DFT results

We ran PBE+D3(BJ) on Zr3S4Se2 in C2/m and found that its V/N is 22.7 Å^3/atom. When TiIrSi2 in P21/m is calculated with r2SCAN meta-GGA, the unit-cell parameter a is 4.684 Å, the length of lattice vector b is 3.982 Å, the c-axis lattice parameter is 6.164 Å, the D_calc is 8.688 g/cc, the ⟨d_NN⟩ is 2.435 Å and the β angle of the conventional unit cell is 99.93 °.